First-principles data

Compound  Case  Functional  Remark  Result
near-interface V_O–N defect in an a-HfO₂/ML MoS₂ stack  1.1 Å into the amorphous HfO2 from interface 1  HSE06+D3(BJ)  one site in one model; a metastable level; this method missed its lab check  Et − EV (+2/+1, ML MoS₂) 0.43 eV
O vacancy near the interface of amorphous SiO₂ on one-layer MoS₂  7.3 Å into the amorphous SiO2 from interface 2, at a site bonded to 2 Si  HSE06+D3(BJ)  one site in one model; not converged with the cell's size; this method missed its lab check  Et − EV (+2/0, ML MoS₂) 0.10 eV; (+2/0) thermodynamic charge transition level referenced to the conduction-band minimum of monolayer MoS₂, positive downward 2.02 eV; E(+2/0) − EV, with EV of amorphous SiO₂ 2.83 eV; separation between the amorphous SiO₂ conduction-band edge and the +2/0 trap level, EC − Et 4.64 eV
S on O's site near the interface of amorphous Al2O3 on monolayer MoS2  3.6 Å into the amorphous Al2O3 from interface 1, at a site bonded to 3 Al  r²SCAN+rVV10  one site in one model; a metastable level in HSE06; not converged with the cell's size; the same calculation in HSE06 missed its lab check  Et − EV (+1/0, ML MoS₂) 0.32 eV